Computed values

single W adatom on Ru(0001) with 0.25 ML Ti substituted into the top layer
functional: r2SCAN+rVV10
remark: this method missed its lab check on metal adatoms; the added element's arrangement is assumed
adatom binding energy relative to the free atom (negative = bound): -7.382 eV

one antimony atom adsorbed on a 1T-phase ZrS₂ monolayer
functional: rev-vdW-DF2
remark: not checked against measurements
adatom binding energy relative to the free atom (negative = bound): -1.166 eV

lone Pt atom adsorbed on Ag(111) with both in-plane lattice constants expanded by 1.5%
functional: GGA-PBEsol
remark: the same calculation in r2SCAN+rVV10 missed its lab check on metal adatoms
adatom binding energy relative to the free atom (negative = bound): -4.271 eV

Au/ML-WS₂ (single adatom) at 1.5% biaxial tension
functional: r2SCAN+rVV10
remark: this method missed its lab check on metal adatoms
adatom binding energy relative to the free atom (negative = bound): -0.968 eV

single Ga adatom on the W(110) surface
functional: GGA-PBEsol
remark: the same calculation in r2SCAN+rVV10 missed its lab check on metal adatoms
adatom binding energy relative to the free atom (negative = bound): -3.874 eV

a single N adatom on bare InP(110)
functional: HSE06+D3(BJ)//r2SCAN+rVV10
remark: not checked against measurements; the adatom is metastable, as it's lower once it enters or rearranges the surface
adatom binding energy relative to the free atom (negative = bound): -2.845 eV

single Pd adatom on the Rh(111) surface
functional: r2SCAN+rVV10
remark: this method missed its lab check on metal adatoms; the slab's magnetism may be an artefact
adatom binding energy relative to the free atom (negative = bound): -3.708 eV

a single Zn adatom on Zr(0001)
functional: GGA-PBEsol
remark: the same calculation in r2SCAN+rVV10 missed its lab check on metal adatoms
adatom binding energy relative to the free atom (negative = bound): -1.773 eV

isolated O atom on pristine Pnma-NiSi(010) (b < a, c)
functional: rev-vdW-DF2
remark: not checked against measurements; probably depends on the cell's size; the thin slab distorts; the surface is metastable, as it has a lower form
adatom binding energy relative to the free atom (negative = bound): -6.719 eV

single Mn atom adsorbed on Ti(0001) at a biaxial strain of −1.5%
functional: r2SCAN+rVV10
remark: this method missed its lab check on metal adatoms; the adatom is metastable, as it's lower once it enters or rearranges the surface; functionals disagree on its spin
adatom binding energy relative to the free atom (negative = bound): -3.206 eV

a single Nb adatom on monolayer MoTe2
functional: rev-vdW-DF2
remark: the same calculation in r2SCAN+rVV10 missed its lab check on metal adatoms; a closer site of lower spin may have been missed; the adatom is metastable, as it's lower once it enters or rearranges the surface
adatom binding energy relative to the free atom (negative = bound): -2.385 eV

a single Ti adatom on monolayer h-BN
functional: HSE06+D3(BJ)//r2SCAN+rVV10
remark: the same calculation in r2SCAN+rVV10 missed its lab check on metal adatoms
adatom binding energy relative to the free atom (negative = bound): -0.669 eV